Calculated properties

compound & space group & case & functional & remark & result & experiment \\
\hline
hexagonal GaB5N3P3 & P-6m2 & - & rev-vdW-DF2 & - & energy of formation 0.14 eV per atom & - \\
alpha-Ga2O3 & - & ε_biax = -1% in the (0001) plane & GGA-PBEsol & - & lowest optical phonon at the zone centre (negative if imaginary) 153.7 cm⁻¹ & - \\
hexagonal Zr2Fe3Ge & P63/mmc & ε_biax = -3.6% in the (0001) plane & CHGNet 0.3.0 (machine-learned potential) & - & energy relative to the unstrained cell 22.68 meV/atom; mean in-plane stress, positive in tension -7.513 GPa & - \\
hexagonal CuF & P63mc & - & HSE & - & computed band gap 1.61 eV & - \\
CrI3 & - & two-dimensional (2D) nanosheet & SevenNet-0 (machine-learned potential) & - & energy of formation -0.61 eV per atom & - \\
cubic Fe & Fm-3m & - & r²SCAN & doubtful & bulk modulus 319 GPa & Fe (Im-3m): bulk modulus 169.8 GPa (293 K, soft iron) \\
monoclinic Mn2PdCdSb2 & Pm & - & GGA-PBEsol & doubtful: the cells may differ in a second way, such as a distortion that only some of them made, so their differences needn't come from the stated change & net moment 0.04 μB per atom & - \\
rhombohedral Y2PbZrO6 & R32 & - & GGA-PBE & doubtful: it includes the strain energy of another functional's geometry & energy of formation -2.74 eV per atom & - \\
cubic MoSBr & F-43m & - & GGA-PBE & - & lattice constant a 10.07 Å; density 5.410 g/cm³; mean distance to the nearest neighbour 2.496 Å & - \\
CoZrP2 & P4/nmm & +1% uniaxial strain along [001] & MACE-MPA-0 (machine-learned potential) & without LO-TO splitting & top optical phonon 360 cm⁻¹ & - \\
cubic KCdCl3 & Pm-3m & - & optB88-vdW & doubtful & hole mass (harmonic mean over directions) 0.646 m_e & - \\
monoclinic InAl2AsSb2 & Cm & - & LDA & without LO-TO splitting & top optical phonon 344 cm⁻¹ & - \\
cubic Ti3Ag & Pm-3m & ε_biax = +2% in the (001) plane & r²SCAN & doubtful & computed band gap 0.00 eV & - \\
ScB3Sb4 & Imm2 & at 3 GPa & r2SCAN+rVV10 & - & density of states within about 0.2 eV of the Fermi level 0.484 states/eV per atom & - \\
A15 Mo3Os & Pm-3n & +1.2% biaxial strain in the (001) plane & GGA-PBEsol & - & computed band gap 0.00 eV & unstrained Mo3Os (A15, Pm-3n): band gap 0 eV (a metal, no gap) \\
rhombohedral BiSbS3 & R3m & [1-100] axis strained uniaxially by +3% & PBE+D3(BJ) & - & mean transverse strain -0.982 % & - \\
NiAs-type CrSb & - & - & r2SCAN+rVV10 & - & density of states within about 0.2 eV of the Fermi level 0.409 states/eV per atom; spin polarisation near the Fermi level 35.99 %; largest spin moment on one atom 3.080 μB & ordered moment 2.7 μB (hexagonal, for Cr, neutron diffraction) \\
trigonal ordered Mg0.5Zn0.5Se & P3m1 & - & GGA-PBE & - & energy of formation -0.97 eV per atom & - \\
trigonal InB5N6 & P3m1 & - & r²SCAN & - & density of states within about 0.4 eV of the Fermi level 0.132 states/eV per atom & - \\
orthorhombic V5Ga2As & Pbam & - & GGA-PBE & - & lattice constant a 5.194 Å; lattice constant b 9.900 Å; lattice constant c 4.359 Å & - \\
monoclinic Sc3AlO6 & Cm & with the lattice vectors of Ga3AlO6 & GGA-PBEsol & - & hole mass (harmonic mean over directions) 1.737 m_e & - \\
triclinic Ga4PAsSb2 & P1 & [100] axis strained uniaxially by +2.25% & PET-OMat-S (machine-learned potential) & - & volume 26.3 Å³ per atom & - \\
rhombohedral LaY4N5 & R-3m & - & r²SCAN & - & elastic constant C13 83.59 GPa; elastic constant C33 324.3 GPa; elastic constant C44 110.7 GPa & - \\
Pb2SSe & P-1 & - & GGA-PBEsol & doubtful: it relaxed to a cell whose proportions differ from the given one's by over 8% & volume 26.9 Å³ per atom & - \\